Simulation summary

At the scalar-relativistic r2SCAN level, the isolated neutral Mg–Hg diatomic system (lowest electronic state found, spin-unrestricted) shows a net number of unpaired spins (0.6 Å apart) of 0.00, a net number of unpaired spins (0.7 Å apart) of 0.00, a net number of unpaired spins (0.8 Å apart) of 2, a net number of unpaired spins (0.9 Å apart) of 4, a net number of unpaired spins (1 Å apart) of 4 and a net number of unpaired spins (1.2 Å apart) of 2. According to ωB97M-V//r2SCAN+rVV10, the reaction Al(NH3)* + NH3(g) → Al(NH3)2* at a top Al atom (originally bonded to 3 F and 3 O) on F-terminated α-Al2O3(0001) (10.2 F/nm²) (in a rebuilt form of the surface, 1.37 nm² cell) (remark: not checked against measurements; a state may be metastable; the starting site has a lower form; the surface has many rebuilt forms, and lower ones may exist) has a reaction energy of the ligand's uptake of -1.00 eV. According to rev-vdW-DF2, SiH3SiH2 on the (111) surface of iridium precovered with 11.6 fluorine atoms per nm² (1.03 nm² cell) (remark: this method missed its lab check on clean surfaces; a bond is so stretched that an adsorbate may be little more than its pieces) has a formation energy (against SiH4(g) and H2(g)) of -3.31 eV. According to RPBE//rev-vdW-DF2, Mo(cyclo[CCHCHCHCHCH])(CO)3 adsorbed on Mo(110) (remark: the same calculation in rev-vdW-DF2 missed its lab check) has a formation energy (against Mo(s), CH4(g), H2O(g) and H2(g)) of 11.16 eV. At the LC-ωPBE level, an As dangling-bond defect (two Ga back bonds) in the near-interface region of the Al2O3/GaAs(001) stack with As-terminated GaAs (0.7 Å into the GaAs from interface 1, the upper As-terminated (001) face of GaAs against Al2O3, total charge 0, reaction: As• + H2 → As-H + H) (remark: one path at one site in one model; the released atom ends up bonded, not free; not checked against measurements) shows an energy of the initial state relative to the neutral dangling bond alone and H2 in the gas of 0.14 eV and a reaction energy from separated reactants to separated products of 1.47 eV. According to harmonic transition-state theory on r2SCAN+rVV10//rev-vdW-DF2, the loss of one H atom from adsorbed CHNH to the Al/Rh-terminated RhAl(110) surface, leaving CNH* and H* (remark: the same calculation in rev-vdW-DF2 missed its lab check on barriers) has a log10 of the forward rate constant in s⁻¹ (200 °C) of 1.7, a log10 of the forward rate constant in s⁻¹ (300 °C) of 3.8, a log10 of the forward rate constant in s⁻¹ (400 °C) of 5.3 and a log10 of the backward rate constant in s⁻¹ (300 °C, per site at unit coverages) of 0.7. At the harmonic transition-state theory on optB88-vdW//rev-vdW-DF2 level, the loss of one H atom from adsorbed Ni(CH2CHCH2)2 to the Al/Ni-terminated NiAl(110) surface, leaving Ni(CH2CHCH2)(CH2CHCH)* and H* (remark: the same calculation in rev-vdW-DF2 missed its lab check on barriers) shows a log10 of the forward rate constant in s⁻¹ (200 °C) of 6.0, a log10 of the forward rate constant in s⁻¹ (300 °C) of 7.3, a log10 of the forward rate constant in s⁻¹ (400 °C) of 8.2, a log10 of the backward rate constant in s⁻¹ (300 °C, per site at unit coverages) of 3.6 and a log10 of the reaction probability per collision from the gas (300 °C) of -2.0. According to r2SCAN, a Rh atom occupying a Hf lattice site in baddeleyite-type HfO2 (charge -1, atom: O with 3 Hf at 2.14 to 2.26 Å and 1 Rh at 2.23 Å, 2.2 Å from the defect) has a Bader charge of O (ground state) of -1.28 e and a change in the Bader charge of O (from the perfect crystal) of 0.07 e. According to transition-state theory on ωB97M-V//r2SCAN+rVV10 with a CCSD(T) cluster correction, the reaction Cl* + H* → HCl(g) (recombinative desorption) with one atom from each of two neighbouring top atoms that aren't dimerised (SiH-Cl and SiH-H) on otherwise H-covered Si(001)-(2×1) with an in-plane strain of +1.5% (2.44 nm² cell) (remark: r2SCAN+rVV10 missed its lab check on barriers; a lower path may exist) has a log10 of the rate constant of crossing the barrier in s⁻¹ (400 °C) of -4.7, a log10 of the rate constant of crossing the barrier in s⁻¹ (600 °C) of -0.6, a log10 of the rate constant of crossing the barrier in s⁻¹ (800 °C) of 1.9 and a log10 of the rate constant of crossing the barrier in s⁻¹ (1000 °C) of 3.7. According to transition-state theory on r2SCAN+rVV10, the reaction O-H* + Mo(MeCp)(CO)2(NO) → O-Mo(CO)2(NO)* + MeCpH (Mo(MeCp)(CO)2(NO) = dicarbonyl(methylcyclopentadienyl)(nitrosyl)molybdenum) on TiN(111), with a full layer of O in the places of the next N, and H on one O in three (0.93 nm² cell, gas at 10 Pa) (remark: this method missed its lab check on sticking probabilities; the path was followed in a higher electronic state) has a Arrhenius activation energy of the reaction from the adsorbed state (250 °C) of 1.42 eV, a log10 of the prefactor of the reaction from the adsorbed state in s⁻¹ (250 °C) of 12.3, a log10 of the rate constant of the reaction from the adsorbed state in s⁻¹ (250 °C) of -1.4, a log10 of the reverse rate constant in s⁻¹ (250 °C) of 5.6 and a log10 of the reaction probability per collision (250 °C) of -11.7. At the LAK on r2SCAN geometries level, an O atom (bonded to 2 Ga and 1 Zn; 3.22 Å from the defect) at an O vacancy (charge +2; the missing O was bonded to 3 Ga; nearest metals Ga at 1.7 Å, Ga at 1.9 Å, Zn at 3.1 Å, Zn at 3.3 Å and Ga at 3.4 Å) in amorphous In-Ga-Zn-O (In:Ga:Zn = 1:3:2) (remark: such values missed their lab check; a learned potential made the glass; includes a lasting rearrangement of the glass) shows a quadrupole coupling C_Q of ¹⁷O of 3.67 MHz. At the RPBE//rev-vdW-DF2 level, the reaction CHC* → C2* + H* on Mo/N-terminated β-Mo2N(001) (remark: not checked against measurements) shows a reaction energy (each species adsorbed separately) of 0.23 eV. According to HSE06 on r2SCAN geometries, heavily tin-doped germanium (Fd-3m, 3.12% of sites substituted, 1.4×10²¹ cm⁻³) (periodic array of neutral dopants, at the undoped r2SCAN lattice, no spin-orbit coupling, conduction band edge taken at L) (remark: not checked against measurements) has a shift on doping of the lowest level into which the conduction band edge splits of -0.009 eV, a spectral weight of the lowest level into which the conduction band edge splits of 74 %, a shift on doping of the second-lowest level into which the conduction band edge splits of 0.189 eV and a spectral weight of the second-lowest level into which the conduction band edge splits of 23 %. At the B3LYP-D4/C-PCM level, the first transition state in the aqueous cleavage of the Si-O bond of SiF3-OAs(OH)2 (a cluster model of arsenic-doped oxide) by OH⁻ (3 further explicit waters, etchant at 1 mol/L, associative path; at this point: Si-O forms and H transfer) shows a Si-O distance (bond to the leaving group) of 1.583 Å, a magnitude of the imaginary frequency of 98 cm-1, a Si-O distance (forming bond) of 2.579 Å and an angle between the forming bond and the bond to the leaving group of 82 degrees. According to PBEsol, Ru self-diffusion along the Σ13 (31-40)[0001] symmetric tilt grain boundary in hcp Ru (remark: the same calculation in r2SCAN missed its lab check) has a formation energy of the Ru vacancy of 1.50 eV and a formation energy of the Ru self-interstitial of 2.27 eV. According to B2GP-PLYP-D3(BJ)//ωB97X-D3(BJ), the gas-phase dissociation FeCpCl(CO)2 → FeCpCl(CO) + CO (remark: not checked against measurements; a ground state's spin is unsure) has a bond dissociation energy at 0 K of 1.50 eV. According to HSE06 on r2SCAN+rVV10 geometries, carbon-doped Hf0.5Zr0.5O2, antipolar orthorhombic phase (Pbca), dopant concentration 3.12% of cation sites (stress-free, one quasi-random Zr16Hf15CO64 cell) (remark: not checked against measurements) has an energy relative to the polar Pca21 phase of -7.4 meV per formula unit. At the transition-state theory on RPBE with r2SCAN+rVV10's prefactor level, a single Al adatom at an A step (with a square microfacet), with Si in every second site of its edge, of Al(111) (remark: the same calculation in r2SCAN+rVV10 missed its lab check on barriers; the adatom is metastable, as it's lower once it enters or rearranges the surface; the added element's arrangement is assumed; the prefactor is assumed, and may be tenfold off; only a scale, as the barrier is under 3 kT) shows a rate per path of descending the step by exchange (25 °C) of 1.2e+12 s⁻¹, a rate per path of descending the step by exchange (100 °C) of 1.5e+12 s⁻¹, a rate per path of descending the step by exchange (250 °C) of 1.9e+12 s⁻¹ and a rate per path of descending the step by exchange (400 °C) of 2.1e+12 s⁻¹. According to r2SCAN+rVV10, HfCl4 adsorbed on a full inhibitor layer of 1,3-dimethylimidazol-2-ylidene (bound by IMe → C5H7N2* + ½ H2; 3.4 per nm²) on clean Cu(111) (1.48 nm² cell) (remark: not checked against measurements; the adsorbed precursor has a lower state, perhaps behind a barrier) has a molecular adsorption energy (negative if bound) of -0.76 eV. According to HSE06 on r2SCAN+rVV10 geometries, antipolar orthorhombic (Pbca) Hf0.5Zr0.5O2 with Y on 6.25% of cation sites, compensating vacancies on 1.56% and uncompensated vacancies on 3.12% of O sites (stress-free, one quasi-random Hf15Zr15Y2O61 cell) (remark: not checked against measurements) has an energy relative to the polar Pca21 phase of -5.4 meV per formula unit. At the RPBE on rescaled r2SCAN geometries level, a freestanding 1.11-nm-thick (0001)-oriented thin film of MoP in P-6m2 (7 atomic layers, both faces Mo-terminated, with 5.5 H atoms/nm² adsorbed in an ordered layer on the top face) (remark: this method missed its lab check on elements' work functions) shows a work function (mean of the top and bottom faces) of 3.96 eV. At the PBEsol ΔSCF on HSE06 geometries level, an added F atom (bonded to 2 Hf at 2.04 to 2.11 Å with an angle of 131°; 2.4 Å into the amorphous HfO2 from the interface) at an O vacancy with added 2 F (charge 0; 0.8 Å into the amorphous HfO2 from the interface) in a stack of amorphous InGaZnO4 capped with amorphous HfO2 (remark: atoms' shifts narrowly missed their lab check; one small model of the interface; includes a wider rearrangement of the stack; atoms move off their sites) shows a core-level F 1s binding energy (from the valence band maximum of amorphous InGaZnO4, calibrated to one measured line) of 683.02 eV. According to DD-RSH-CAM, a Ni substitutional in Ge (remark: an unsure finite-size correction; spin-orbit coupling matters here, and is left out; may be too deep; less sure for a partly filled d or f shell; a charge may not be stable; a less sure level; this method missed its lab check) has a transition level above valence band (-1/-2) of 0.59 eV and a transition level below conduction band (-1/-2) of 0.12 eV. In experiments on Ge (Fd-3m), the defect level above the valence band is 0.22 eV (for Ni, double acceptor, first ionization level) and the defect level below the conduction band is 0.3 eV (for Ni, double acceptor, doubly charged A2-, resistivity). At the HSE06 on r2SCAN geometries level, a Ga atom (neighbours O at 1.87, 1.89, 1.92, 1.94 and 2.06 Å; nearest metal Ga at 2.89 Å; 4.52 Å from the defect) at an O vacancy (charge +1; the missing O was bonded to 2 Ga; nearest metals Ga at 1.9 Å, Ga at 2.9 Å, Ga at 3.1 Å, Ga at 3.4 Å and Ga at 3.5 Å) in non-crystalline Ga2O3 (remark: not checked against measurements; a learned potential made the glass; this method's Ga and In couplings were 30 to 70% too small in two measured radicals; the isotropic part lacks core polarization; this form is never the stable one in HSE06) shows an isotropic ⁶⁹Ga hyperfine coupling of 30.4 MHz, a principal ⁶⁹Ga hyperfine value (smallest in size) of 29.3 MHz, a principal ⁶⁹Ga hyperfine value (middle in size) of 29.9 MHz and a principal ⁶⁹Ga hyperfine value (largest in size) of 32.0 MHz.